First-principles data

Mo in Im-3m, Ru-S pair (Ru on Mo's site and S on Mo's site), 108-site supercell by RPBE on rescaled r2SCAN geometries (remark: the same calculation in r2SCAN missed its lab check on indium's pairs in Cu and Ag) -> binding energy (most stable structure identified, positive for attraction and negative for repulsion) 0.323 eV